Computed values

* gas-phase reaction La(OtBu)3 + NH3 → La(NH2)(OtBu)2 + tBuOH: PBE0-D3(BJ) transition-state imaginary wavenumber (magnitude) 381 1/cm, breaking N-H bond length in the transition state 1.478 Å, breaking La-O bond length in the transition state 2.484 Å, forming O-H bond length in the transition state 1.103 Å, forming La-N bond length in the transition state 2.478 Å
* gas-phase reaction Mo(NtBu)2(StBu)2 + SiH4 → Mo(NtBu)2H(StBu) + SiH3(StBu): PBE0-D3(BJ) transition-state imaginary wavenumber (magnitude) 234 1/cm, breaking Si-H bond length in the transition state 1.673 Å, breaking Mo-S bond length in the transition state 2.509 Å, forming Mo-H bond length in the transition state 1.880 Å, forming S-Si bond length in the transition state 2.352 Å